Simulation summary

* amorphous InGaZnO4 (cooled at 3 K/ps), Zn atom (with a share of the trapped electrons; neighbours O at 1.96, 2.21 and 2.31 Å; nearest metal Zn at 2.53 Å; 1.57 Å from the defect) at an O vacancy holding one H (charge -1; as H on metal; the missing O was bonded to 2 Ga and 2 Zn; nearest metals Zn at 1.3 Å, Zn at 1.6 Å, Ga at 2.3 Å, In at 2.8 Å and Ga at 3.2 Å): r2SCAN (remark: not checked against measurements; a learned potential made the glass; it may ionize in a larger cell; metals trap two of the electrons, and in HSE06 such forms are almost never as stable as charge +1; without the cell's charged background, about 0.2 eV higher per unit of positive charge; with the core hole its sign may differ) initial-state zinc 1s core-electron binding energy minus its mean value in the film without defects 0.47 eV, Zn 1s BE shift (initial state only, same atom, defective minus pristine) 0.23 eV